DFT results

Formula, Case, Method, Remark, Quadrupole coupling C_Q of ¹⁷O [MHz]
amorphous InGaZnO4, "O atom (bonded to 2 In and 2 Zn; 3.25 Å from the defect) at an O vacancy (charge 0; the missing O was bonded to 1 In, 1 Ga and 1 Zn; nearest metals Zn at 1.7 Å, Ga at 1.7 Å, In at 2.5 Å, Ga at 2.6 Å and In at 2.9 Å)", HSE06 on r2SCAN geometries, such values missed their lab check; a learned potential made the glass; includes a lasting rearrangement of the glass, 1.35